Computed values

According to HSE06+D3(BJ), IrS2O8 (C2/m) has a calculated max. energy gap near EF of 2.154 eV, a calculated gap between the highest occupied and lowest unoccupied levels of 1.163 eV and a largest single-site spin moment (m_max) of 0.588 μB.
According to v2-sregTM, a neutral Ni vacancy (4-fold site) in La2Ni3IrGe4 (P4mm) (30-atom cell) has an electronic DOS in a window of about ±0.4 eV centered on the Fermi energy of 0.638 states/eV per atom.
According to r2SCAN meta-GGA, the (110) surface of YTaN2O (Pmc21) (6.3 Å film) has a surface energy γ of 1.44 J m⁻².
At the HISS level, orthorhombic MnGa3 (Fmmm) shows an electronic DOS in a window of about ±0.4 eV centered on the Fermi energy of 0.318 states/eV per atom, a degree of spin polarisation around EF of -1.64 % and a largest single-site spin moment (m_max) of 4.404 μB.
At the r²SCAN+SOC level, the (001) face of monoclinic Ba3Au2Ge4 (C2/m) (9.0 Å thick film) (remark: doubtful: it includes the strain energy of another functional's geometry) shows a surface energy γ of 0.74 J m⁻².
According to HISS, the (010) face of orthorhombic TiNi2CuAl2 (Amm2) (6.3 Å thick film) has a work function of 4.57 eV.
According to DFT-LDA, monoclinic Ti3VMoC5 (Cm) (remark: doubtful: it includes the strain energy of another functional's geometry) has a ΔE_mix vs. C2/m Ti3V2C5 and C2/m Ti3Mo2C5 of -2.801 meV per atom.
At the DFT (PBEsol) level, a (10-11)-oriented film of MgAg3Ga3 (roughly 13 angstroms thick, using the ordered phase's crystallographic axes, outermost silver atoms replaced by lithium) shows a mean nearest-neighbor separation of 2.657 Å, a thickness between the outermost atoms of 10.09 Å and a nearest-neighbor distance between a substituted site and the rest of the film of 2.616 Å.
According to HSE06 hybrid DFT, the (111) surface of Cs2CeI6 (Fm-3m) (20.3 Å film) has a calculated band-gap energy of 1.89 eV.
At the r2SCAN meta-GGA level, rock salt yttrium nitride (Fm-3m) shows an a-axis length of 4.896 Å, a crystallographic density Dx of 5.825 g/cm³, a mean nearest-neighbor separation of 2.448 Å and a mean separation ⟨d⟩ between yttrium and its 6 closest neighbors of 2.448 Å. Experiment gives it a = 4.894 Å (B1) and a density of 5.9 g/cm³ (cubic, theoretical (fully dense) density).
At the BEEF-vdW level, Bi_Be in B3 beryllium sulfide (Bi doping level: 12.5%) (remark: doubtful) shows a total spin moment ms of the cell of 0.376 μB and a largest single-site spin moment (m_max) of 0.083 μB.
According to DFT (PBEsol), a (11-20)-oriented film of BaTiF6 (barium hexafluorotitanate) (~7 Å thick, outermost F replaced by H) has a valence band maximum below the vacuum level of 6.35 eV.
At the DFT-LDA level, As_Te (site 3 of 5) in a sheet of In2Ga4Te5Se (1-in-15 replacement) (remark: doubtful: it includes the strain energy of another functional's geometry) shows an energy of substitution of 1.27 eV.
According to DFT (PBEsol), Ga_Si in D88 Zr5Si3 (1-in-12 replacement) has an energy of substitution of 0.81 eV.
According to r2SCAN meta-GGA, Y_Hf in tetragonal HfGeO4 (hafnium germanate) (P4/nbm) (1-in-8 replacement) has a total spin moment ms of the cell of 1 μB and a largest single-site spin moment (m_max) of 0.039 μB.
According to DFT (PBEsol), the (100) face of triclinic Au3Ge2 (P-1) (14.7 Å thick film) has an electronic DOS in a window of about ±0.2 eV centered on the Fermi energy of 0.377 states/eV per atom.